Computed values

formula; case; theory; smallest bond length between C of the adsorbate and Rh of the surface [Å]; maximum C-C bond length within the adsorbate [Å]
flake-C13 adsorbed on Rh(111); flake-C13: three fused rings of six bare carbon atoms, around one that they share; rev-vdW-DF2; 1.96; 1.48